| compound | system | method | remark | result |
|---|---|---|---|---|
| regular Hf-O bond near the interface of an orthorhombic HfO2(100) film on amorphous SiO2 | 0.6 Å into the orthorhombic HfO2 from interface 1, total charge 0, reaction: Hf-O + H2O → Hf-OH + H-O | RPBE | one path at one site in one model; a route with other bond changes is lower; not checked against measurements | forward barrier 1.13 eV; reverse barrier 0.51 eV |
| near-interface Si dangling bond backed by three Si, HfSiO4 on Si(001) | 0.6 Å into the Si from interface 1, the upper (001) face of Si against HfSiO4, total charge 0, reaction: among the atoms of Si• + HCl, a step that breaks Cl-H and forms Si-H | HSE | one path at one site in one model; a more direct path may be much lower; not checked against measurements | forward barrier 0.17 eV |
| an O vacancy near the interface of HfO2/SiO2 on Si0.75Ge0.25(001) strained to Si | 2.6 Å into the amorphous SiO2 from interface 1, the upper (001) face of Si0.75Ge0.25 against SiO2, total charge 0, reaction: among the atoms of Si-Si + H2O, a step that breaks Si-H and O-H and forms Si-H and O-H | HISS | one path at one site in one model; a more direct path may be much lower; not checked against measurements | forward barrier 3.22 eV; reverse barrier 3.23 eV |
| ordinary Si–O bond near the interface between the SiO2 film and Si0.5Ge0.5(001) strained to match Si | 0.6 Å into the Si0.5Ge0.5 from interface 1, total charge 0, reaction: Si-O + H2O → Si-OH + H-O | HISS | one path at one site in one model; not checked against measurements | forward barrier 1.72 eV; reverse barrier 0.65 eV; reaction energy (final less initial state) 1.06 eV |